Simulation summary

r²SCAN run on sulvanite-type copper tantalum sulfide finished: κ_lat along the a axis at 300 K from the phonon Boltzmann equation in r2SCAN = 4.93 W m-1 K-1, lattice thermal conductivity along the b axis at 300 K (BTE, r2SCAN) = 4.93 W m-1 K-1, κ_L along c at 300 K (r2SCAN-BTE) = 4.93 W m-1 K-1, thermal-conductivity-weighted median phonon mean free path at 300 K from r2SCAN BTE calculations = 73.9 nm, lattice contribution to the thermal conductivity at 300 K (directional average, single isotope per element, r2SCAN + BTE) = 4.96 W m-1 K-1, 4ph scattering rate Γ_4ph normalised by the total rate for heat-carrying modes at 300 K (BTE with r2SCAN force constants) = 11.5 %
r²SCAN run on Na5NbO5 (space group C2/c) finished: κ_lat along the a axis at 300 K from the phonon Boltzmann equation in r2SCAN = 3.62 W m-1 K-1, lattice thermal conductivity along the b axis at 300 K (BTE, r2SCAN) = 2.77 W m-1 K-1, κ_L along c at 300 K (r2SCAN-BTE) = 3.08 W m-1 K-1, thermal-conductivity-weighted median phonon mean free path at 300 K from r2SCAN BTE calculations = 17.0 nm, lattice contribution to the thermal conductivity at 300 K (directional average, single isotope per element, r2SCAN + BTE) = 3.21 W m-1 K-1, 4ph scattering rate Γ_4ph normalised by the total rate for heat-carrying modes at 300 K (BTE with r2SCAN force constants) = 8.0 %
r²SCAN+rVV10 run on cinnabar (HgS) (space group P3221) finished: κ_lat along the a axis at 300 K from the phonon Boltzmann equation in r2SCAN = 1.05 W m-1 K-1, lattice thermal conductivity along the b axis at 300 K (BTE, r2SCAN) = 1.05 W m-1 K-1, κ_L along c at 300 K (r2SCAN-BTE) = 1.58 W m-1 K-1, thermal-conductivity-weighted median phonon mean free path at 300 K from r2SCAN BTE calculations = 15.6 nm, lattice contribution to the thermal conductivity at 300 K (directional average, single isotope per element, r2SCAN + BTE) = 1.23 W m-1 K-1, 4ph scattering rate Γ_4ph normalised by the total rate for heat-carrying modes at 300 K (BTE with r2SCAN force constants) = 19.7 %
r²SCAN run on tribarium silicate (space group I4/mcm) finished: κ_lat along the a axis at 300 K from the phonon Boltzmann equation in r2SCAN = 1.41 W m-1 K-1, lattice thermal conductivity along the b axis at 300 K (BTE, r2SCAN) = 1.41 W m-1 K-1, κ_L along c at 300 K (r2SCAN-BTE) = 1.30 W m-1 K-1, thermal-conductivity-weighted median phonon mean free path at 300 K from r2SCAN BTE calculations = 2.0 nm, lattice contribution to the thermal conductivity at 300 K (directional average, single isotope per element, r2SCAN + BTE) = 1.38 W m-1 K-1, 4ph scattering rate Γ_4ph normalised by the total rate for heat-carrying modes at 300 K (BTE with r2SCAN force constants) = 25.6 %
r²SCAN run on Sc₃AlO₆ (space group R3̄) finished: κ_lat along the a axis at 300 K from the phonon Boltzmann equation in r2SCAN = 17.97 W m-1 K-1, lattice thermal conductivity along the b axis at 300 K (BTE, r2SCAN) = 17.97 W m-1 K-1, κ_L along c at 300 K (r2SCAN-BTE) = 15.67 W m-1 K-1, thermal-conductivity-weighted median phonon mean free path at 300 K from r2SCAN BTE calculations = 59.9 nm, lattice contribution to the thermal conductivity at 300 K (directional average, single isotope per element, r2SCAN + BTE) = 17.21 W m-1 K-1, 4ph scattering rate Γ_4ph normalised by the total rate for heat-carrying modes at 300 K (BTE with r2SCAN force constants) = 2.2 %
r²SCAN run on Y₂W₂O₇ (space group R3m) (remark: without scattering by electrons or spins) finished: κ_lat along the a axis at 300 K from the phonon Boltzmann equation in r2SCAN = 1.53 W m-1 K-1, lattice thermal conductivity along the b axis at 300 K (BTE, r2SCAN) = 1.53 W m-1 K-1, κ_L along c at 300 K (r2SCAN-BTE) = 1.11 W m-1 K-1, lattice contribution to the thermal conductivity at 300 K (directional average, single isotope per element, r2SCAN + BTE) = 1.39 W m-1 K-1, r2SCAN Boltzmann-transport lattice thermal conductivity κ_l along the best-conducting direction at 300 K = 1.53 W m-1 K-1
r²SCAN run on Y₄Zr₃O₁₂ (space group P1̄) finished: κ_lat along the a axis at 300 K from the phonon Boltzmann equation in r2SCAN = 6.37 W m-1 K-1, lattice thermal conductivity along the b axis at 300 K (BTE, r2SCAN) = 7.18 W m-1 K-1, κ_L along c at 300 K (r2SCAN-BTE) = 5.39 W m-1 K-1, thermal-conductivity-weighted median phonon mean free path at 300 K from r2SCAN BTE calculations = 56.2 nm, lattice contribution to the thermal conductivity at 300 K (directional average, single isotope per element, r2SCAN + BTE) = 6.39 W m-1 K-1, 4ph scattering rate Γ_4ph normalised by the total rate for heat-carrying modes at 300 K (BTE with r2SCAN force constants) = 3.7 %
r²SCAN run on Sr6HfO8 (space group Fm-3m) finished: κ_lat along the a axis at 300 K from the phonon Boltzmann equation in r2SCAN = 4.84 W m-1 K-1, lattice thermal conductivity along the b axis at 300 K (BTE, r2SCAN) = 4.84 W m-1 K-1, κ_L along c at 300 K (r2SCAN-BTE) = 4.84 W m-1 K-1, thermal-conductivity-weighted median phonon mean free path at 300 K from r2SCAN BTE calculations = 44.7 nm, lattice contribution to the thermal conductivity at 300 K (directional average, single isotope per element, r2SCAN + BTE) = 4.86 W m-1 K-1, 4ph scattering rate Γ_4ph normalised by the total rate for heat-carrying modes at 300 K (BTE with r2SCAN force constants) = 4.5 %
r²SCAN+rVV10 run on CdGeAsP (space group I2₁2₁2₁) finished: κ_lat along the a axis at 300 K from the phonon Boltzmann equation in r2SCAN = 8.37 W m-1 K-1, lattice thermal conductivity along the b axis at 300 K (BTE, r2SCAN) = 8.73 W m-1 K-1, κ_L along c at 300 K (r2SCAN-BTE) = 7.60 W m-1 K-1, thermal-conductivity-weighted median phonon mean free path at 300 K from r2SCAN BTE calculations = 226.7 nm, lattice contribution to the thermal conductivity at 300 K (directional average, single isotope per element, r2SCAN + BTE) = 8.39 W m-1 K-1, 4ph scattering rate Γ_4ph normalised by the total rate for heat-carrying modes at 300 K (BTE with r2SCAN force constants) = 13.5 %
r²SCAN run on Lu₂O₂(O₂) (space group C2/m) finished: κ_lat along the a axis at 300 K from the phonon Boltzmann equation in r2SCAN = 22.46 W m-1 K-1, lattice thermal conductivity along the b axis at 300 K (BTE, r2SCAN) = 21.75 W m-1 K-1, κ_L along c at 300 K (r2SCAN-BTE) = 18.13 W m-1 K-1, thermal-conductivity-weighted median phonon mean free path at 300 K from r2SCAN BTE calculations = 68.7 nm, lattice contribution to the thermal conductivity at 300 K (directional average, single isotope per element, r2SCAN + BTE) = 20.82 W m-1 K-1, 4ph scattering rate Γ_4ph normalised by the total rate for heat-carrying modes at 300 K (BTE with r2SCAN force constants) = 3.0 %
r²SCAN+rVV10 run on KBaSb (space group P6̄2m) finished: κ_lat along the a axis at 300 K from the phonon Boltzmann equation in r2SCAN = 0.80 W m-1 K-1, lattice thermal conductivity along the b axis at 300 K (BTE, r2SCAN) = 0.80 W m-1 K-1, κ_L along c at 300 K (r2SCAN-BTE) = 0.95 W m-1 K-1, thermal-conductivity-weighted median phonon mean free path at 300 K from r2SCAN BTE calculations = 10.8 nm, lattice contribution to the thermal conductivity at 300 K (directional average, single isotope per element, r2SCAN + BTE) = 0.86 W m-1 K-1, 4ph scattering rate Γ_4ph normalised by the total rate for heat-carrying modes at 300 K (BTE with r2SCAN force constants) = 18.2 %
r²SCAN run on monoclinic fergusonite lutetium niobate finished: κ_lat along the a axis at 300 K from the phonon Boltzmann equation in r2SCAN = 5.39 W m-1 K-1, lattice thermal conductivity along the b axis at 300 K (BTE, r2SCAN) = 4.03 W m-1 K-1, κ_L along c at 300 K (r2SCAN-BTE) = 5.22 W m-1 K-1, thermal-conductivity-weighted median phonon mean free path at 300 K from r2SCAN BTE calculations = 19.3 nm, lattice contribution to the thermal conductivity at 300 K (directional average, single isotope per element, r2SCAN + BTE) = 4.92 W m-1 K-1, 4ph scattering rate Γ_4ph normalised by the total rate for heat-carrying modes at 300 K (BTE with r2SCAN force constants) = 7.5 %
r²SCAN run on ilmenite-type magnesium metastannate finished: κ_lat along the a axis at 300 K from the phonon Boltzmann equation in r2SCAN = 14.00 W m-1 K-1, lattice thermal conductivity along the b axis at 300 K (BTE, r2SCAN) = 14.00 W m-1 K-1, κ_L along c at 300 K (r2SCAN-BTE) = 13.05 W m-1 K-1, thermal-conductivity-weighted median phonon mean free path at 300 K from r2SCAN BTE calculations = 93.5 nm, lattice contribution to the thermal conductivity at 300 K (directional average, single isotope per element, r2SCAN + BTE) = 14.01 W m-1 K-1, 4ph scattering rate Γ_4ph normalised by the total rate for heat-carrying modes at 300 K (BTE with r2SCAN force constants) = 3.9 %; vs experimental value: MgSnO3 (phase not stated): thermal conductivity = 0.0808 W/(cm K) (321.7 K, bulk density 5.18 g/cm3, water absorption 0.26%)
r²SCAN run on In2BiP (space group I-42d) (remark: without scattering by electrons) finished: κ_lat along the a axis at 300 K from the phonon Boltzmann equation in r2SCAN = 6.33 W m-1 K-1, lattice thermal conductivity along the b axis at 300 K (BTE, r2SCAN) = 6.33 W m-1 K-1, κ_L along c at 300 K (r2SCAN-BTE) = 5.22 W m-1 K-1, lattice contribution to the thermal conductivity at 300 K (directional average, single isotope per element, r2SCAN + BTE) = 5.97 W m-1 K-1, r2SCAN Boltzmann-transport lattice thermal conductivity κ_l along the best-conducting direction at 300 K = 6.33 W m-1 K-1
r²SCAN run on La2SeS2 (space group P-3m1) finished: κ_lat along the a axis at 300 K from the phonon Boltzmann equation in r2SCAN = 2.63 W m-1 K-1, lattice thermal conductivity along the b axis at 300 K (BTE, r2SCAN) = 2.63 W m-1 K-1, κ_L along c at 300 K (r2SCAN-BTE) = 2.86 W m-1 K-1, thermal-conductivity-weighted median phonon mean free path at 300 K from r2SCAN BTE calculations = 19.0 nm, lattice contribution to the thermal conductivity at 300 K (directional average, single isotope per element, r2SCAN + BTE) = 2.72 W m-1 K-1, 4ph scattering rate Γ_4ph normalised by the total rate for heat-carrying modes at 300 K (BTE with r2SCAN force constants) = 9.7 %
r²SCAN run on La₄In₄O₁₁ (space group P1) finished: κ_lat along the a axis at 300 K from the phonon Boltzmann equation in r2SCAN = 2.04 W m-1 K-1, lattice thermal conductivity along the b axis at 300 K (BTE, r2SCAN) = 1.85 W m-1 K-1, κ_L along c at 300 K (r2SCAN-BTE) = 1.91 W m-1 K-1, thermal-conductivity-weighted median phonon mean free path at 300 K from r2SCAN BTE calculations = 33.2 nm, lattice contribution to the thermal conductivity at 300 K (directional average, single isotope per element, r2SCAN + BTE) = 1.94 W m-1 K-1, 4ph scattering rate Γ_4ph normalised by the total rate for heat-carrying modes at 300 K (BTE with r2SCAN force constants) = 13.5 %
r²SCAN+rVV10 run on kesterite-type Cu₂ZnSiTe₄ finished: κ_lat along the a axis at 300 K from the phonon Boltzmann equation in r2SCAN = 8.83 W m-1 K-1, lattice thermal conductivity along the b axis at 300 K (BTE, r2SCAN) = 8.83 W m-1 K-1, κ_L along c at 300 K (r2SCAN-BTE) = 8.41 W m-1 K-1, thermal-conductivity-weighted median phonon mean free path at 300 K from r2SCAN BTE calculations = 141.8 nm, lattice contribution to the thermal conductivity at 300 K (directional average, single isotope per element, r2SCAN + BTE) = 8.89 W m-1 K-1, 4ph scattering rate Γ_4ph normalised by the total rate for heat-carrying modes at 300 K (BTE with r2SCAN force constants) = 15.1 %
r²SCAN run on ZnSc2O4 (space group Fd-3m) finished: κ_lat along the a axis at 300 K from the phonon Boltzmann equation in r2SCAN = 15.25 W m-1 K-1, lattice thermal conductivity along the b axis at 300 K (BTE, r2SCAN) = 15.25 W m-1 K-1, κ_L along c at 300 K (r2SCAN-BTE) = 15.25 W m-1 K-1, thermal-conductivity-weighted median phonon mean free path at 300 K from r2SCAN BTE calculations = 96.4 nm, lattice contribution to the thermal conductivity at 300 K (directional average, single isotope per element, r2SCAN + BTE) = 15.43 W m-1 K-1, 4ph scattering rate Γ_4ph normalised by the total rate for heat-carrying modes at 300 K (BTE with r2SCAN force constants) = 5.2 %
r²SCAN+rVV10 run on Ag₂CdSnTe₃S (space group Cm) finished: κ_lat along the a axis at 300 K from the phonon Boltzmann equation in r2SCAN = 0.78 W m-1 K-1, lattice thermal conductivity along the b axis at 300 K (BTE, r2SCAN) = 0.70 W m-1 K-1, κ_L along c at 300 K (r2SCAN-BTE) = 0.64 W m-1 K-1, thermal-conductivity-weighted median phonon mean free path at 300 K from r2SCAN BTE calculations = 22.5 nm, lattice contribution to the thermal conductivity at 300 K (directional average, single isotope per element, r2SCAN + BTE) = 0.68 W m-1 K-1, r2SCAN+rVV10 four-phonon scattering fraction for heat-carrying modes at 300 K = 29.9 %
r²SCAN run on PrHfSbO₆ (space group P312) finished: κ_lat along the a axis at 300 K from the phonon Boltzmann equation in r2SCAN = 6.93 W m-1 K-1, lattice thermal conductivity along the b axis at 300 K (BTE, r2SCAN) = 6.93 W m-1 K-1, κ_L along c at 300 K (r2SCAN-BTE) = 5.10 W m-1 K-1, thermal-conductivity-weighted median phonon mean free path at 300 K from r2SCAN BTE calculations = 29.9 nm, lattice contribution to the thermal conductivity at 300 K (directional average, single isotope per element, r2SCAN + BTE) = 6.33 W m-1 K-1, 4ph scattering rate Γ_4ph normalised by the total rate for heat-carrying modes at 300 K (BTE with r2SCAN force constants) = 4.2 %
r²SCAN run on open-framework Si (Si24) (space group Cmcm) finished: κ_lat along the a axis at 300 K from the phonon Boltzmann equation in r2SCAN = 92.00 W m-1 K-1, lattice thermal conductivity along the b axis at 300 K (BTE, r2SCAN) = 65.42 W m-1 K-1, κ_L along c at 300 K (r2SCAN-BTE) = 35.68 W m-1 K-1, thermal-conductivity-weighted median phonon mean free path at 300 K from r2SCAN BTE calculations = 308.7 nm, lattice contribution to the thermal conductivity at 300 K (directional average, single isotope per element, r2SCAN + BTE) = 67.08 W m-1 K-1, 4ph scattering rate Γ_4ph normalised by the total rate for heat-carrying modes at 300 K (BTE with r2SCAN force constants) = 7.0 %; vs experimental value: Si (diamond, Fd-3m): thermal conductivity = 148 W/(m K), thermal conductivity = 1.5 W/(cm K)
r²SCAN+rVV10 run on NiAs-type MgSe (space group P63/mmc) finished: κ_lat along the a axis at 300 K from the phonon Boltzmann equation in r2SCAN = 4.69 W m-1 K-1, lattice thermal conductivity along the b axis at 300 K (BTE, r2SCAN) = 4.69 W m-1 K-1, κ_L along c at 300 K (r2SCAN-BTE) = 6.78 W m-1 K-1, thermal-conductivity-weighted median phonon mean free path at 300 K from r2SCAN BTE calculations = 12.6 nm, lattice contribution to the thermal conductivity at 300 K (directional average, single isotope per element, r2SCAN + BTE) = 5.59 W m-1 K-1, 4ph scattering rate Γ_4ph normalised by the total rate for heat-carrying modes at 300 K (BTE with r2SCAN force constants) = 8.6 %
r²SCAN run on Sr3CaO4 (space group Cmmm) finished: κ_lat along the a axis at 300 K from the phonon Boltzmann equation in r2SCAN = 7.08 W m-1 K-1, lattice thermal conductivity along the b axis at 300 K (BTE, r2SCAN) = 6.28 W m-1 K-1, κ_L along c at 300 K (r2SCAN-BTE) = 7.37 W m-1 K-1, thermal-conductivity-weighted median phonon mean free path at 300 K from r2SCAN BTE calculations = 51.0 nm, lattice contribution to the thermal conductivity at 300 K (directional average, single isotope per element, r2SCAN + BTE) = 6.93 W m-1 K-1, 4ph scattering rate Γ_4ph normalised by the total rate for heat-carrying modes at 300 K (BTE with r2SCAN force constants) = 10.0 %
r²SCAN+rVV10 run on AgCd2GaTe4 (space group Cm) (remark: without scattering by electrons) finished: κ_lat along the a axis at 300 K from the phonon Boltzmann equation in r2SCAN = 1.23 W m-1 K-1, lattice thermal conductivity along the b axis at 300 K (BTE, r2SCAN) = 1.43 W m-1 K-1, κ_L along c at 300 K (r2SCAN-BTE) = 1.17 W m-1 K-1, lattice contribution to the thermal conductivity at 300 K (directional average, single isotope per element, r2SCAN + BTE) = 1.28 W m-1 K-1, r2SCAN Boltzmann-transport lattice thermal conductivity κ_l along the best-conducting direction at 300 K = 1.43 W m-1 K-1
r²SCAN+rVV10 run on Ag₂In₂GeS₆ (space group Cc) finished: κ_lat along the a axis at 300 K from the phonon Boltzmann equation in r2SCAN = 0.72 W m-1 K-1, lattice thermal conductivity along the b axis at 300 K (BTE, r2SCAN) = 0.52 W m-1 K-1, κ_L along c at 300 K (r2SCAN-BTE) = 0.76 W m-1 K-1, thermal-conductivity-weighted median phonon mean free path at 300 K from r2SCAN BTE calculations = 44.6 nm, lattice contribution to the thermal conductivity at 300 K (directional average, single isotope per element, r2SCAN + BTE) = 0.66 W m-1 K-1, 4ph scattering rate Γ_4ph normalised by the total rate for heat-carrying modes at 300 K (BTE with r2SCAN force constants) = 21.9 %
r²SCAN run on NaZn₂GaTe₄ (space group I4̄2m) finished: κ_lat along the a axis at 300 K from the phonon Boltzmann equation in r2SCAN = 2.24 W m-1 K-1, lattice thermal conductivity along the b axis at 300 K (BTE, r2SCAN) = 2.24 W m-1 K-1, κ_L along c at 300 K (r2SCAN-BTE) = 1.93 W m-1 K-1, thermal-conductivity-weighted median phonon mean free path at 300 K from r2SCAN BTE calculations = 23.8 nm, lattice contribution to the thermal conductivity at 300 K (directional average, single isotope per element, r2SCAN + BTE) = 2.16 W m-1 K-1, 4ph scattering rate Γ_4ph normalised by the total rate for heat-carrying modes at 300 K (BTE with r2SCAN force constants) = 18.0 %
r²SCAN run on Y₂MnS₄ (space group Cmc2₁) (remark: without scattering by spins) finished: κ_lat along the a axis at 300 K from the phonon Boltzmann equation in r2SCAN = 2.74 W m-1 K-1, lattice thermal conductivity along the b axis at 300 K (BTE, r2SCAN) = 1.85 W m-1 K-1, κ_L along c at 300 K (r2SCAN-BTE) = 1.60 W m-1 K-1, lattice contribution to the thermal conductivity at 300 K (directional average, single isotope per element, r2SCAN + BTE) = 2.07 W m-1 K-1, r2SCAN Boltzmann-transport lattice thermal conductivity κ_l along the best-conducting direction at 300 K = 2.74 W m-1 K-1
r²SCAN run on orthorhombic distrontium germanide (space group Pnma) finished: κ_lat along the a axis at 300 K from the phonon Boltzmann equation in r2SCAN = 1.17 W m-1 K-1, lattice thermal conductivity along the b axis at 300 K (BTE, r2SCAN) = 1.24 W m-1 K-1, κ_L along c at 300 K (r2SCAN-BTE) = 1.26 W m-1 K-1, thermal-conductivity-weighted median phonon mean free path at 300 K from r2SCAN BTE calculations = 10.2 nm, lattice contribution to the thermal conductivity at 300 K (directional average, single isotope per element, r2SCAN + BTE) = 1.23 W m-1 K-1, 4ph scattering rate Γ_4ph normalised by the total rate for heat-carrying modes at 300 K (BTE with r2SCAN force constants) = 9.0 %
r²SCAN+rVV10 run on Mg2Cd3Se5 (space group I-4m2) finished: κ_lat along the a axis at 300 K from the phonon Boltzmann equation in r2SCAN = 5.22 W m-1 K-1, lattice thermal conductivity along the b axis at 300 K (BTE, r2SCAN) = 5.22 W m-1 K-1, κ_L along c at 300 K (r2SCAN-BTE) = 3.84 W m-1 K-1, thermal-conductivity-weighted median phonon mean free path at 300 K from r2SCAN BTE calculations = 73.0 nm, lattice contribution to the thermal conductivity at 300 K (directional average, single isotope per element, r2SCAN + BTE) = 4.87 W m-1 K-1, 4ph scattering rate Γ_4ph normalised by the total rate for heat-carrying modes at 300 K (BTE with r2SCAN force constants) = 23.7 %
r²SCAN run on SrW₂O₆ (space group C2/m) finished: κ_lat along the a axis at 300 K from the phonon Boltzmann equation in r2SCAN = 7.57 W m-1 K-1, lattice thermal conductivity along the b axis at 300 K (BTE, r2SCAN) = 7.35 W m-1 K-1, κ_L along c at 300 K (r2SCAN-BTE) = 3.77 W m-1 K-1, thermal-conductivity-weighted median phonon mean free path at 300 K from r2SCAN BTE calculations = 23.1 nm, lattice contribution to the thermal conductivity at 300 K (directional average, single isotope per element, r2SCAN + BTE) = 6.25 W m-1 K-1, 4ph scattering rate Γ_4ph normalised by the total rate for heat-carrying modes at 300 K (BTE with r2SCAN force constants) = 4.8 %
r²SCAN+rVV10 run on MgCd₂ZnS₄ (space group I4̄) finished: κ_lat along the a axis at 300 K from the phonon Boltzmann equation in r2SCAN = 8.24 W m-1 K-1, lattice thermal conductivity along the b axis at 300 K (BTE, r2SCAN) = 8.24 W m-1 K-1, κ_L along c at 300 K (r2SCAN-BTE) = 7.70 W m-1 K-1, thermal-conductivity-weighted median phonon mean free path at 300 K from r2SCAN BTE calculations = 197.0 nm, lattice contribution to the thermal conductivity at 300 K (directional average, single isotope per element, r2SCAN + BTE) = 8.26 W m-1 K-1, 4ph scattering rate Γ_4ph normalised by the total rate for heat-carrying modes at 300 K (BTE with r2SCAN force constants) = 17.0 %
r²SCAN run on ZnAl₁₀O₁₆ (space group R3m) finished: κ_lat along the a axis at 300 K from the phonon Boltzmann equation in r2SCAN = 21.97 W m-1 K-1, lattice thermal conductivity along the b axis at 300 K (BTE, r2SCAN) = 21.97 W m-1 K-1, κ_L along c at 300 K (r2SCAN-BTE) = 22.06 W m-1 K-1, thermal-conductivity-weighted median phonon mean free path at 300 K from r2SCAN BTE calculations = 108.5 nm, lattice contribution to the thermal conductivity at 300 K (directional average, single isotope per element, r2SCAN + BTE) = 22.58 W m-1 K-1, 4ph scattering rate Γ_4ph normalised by the total rate for heat-carrying modes at 300 K (BTE with r2SCAN force constants) = 2.2 %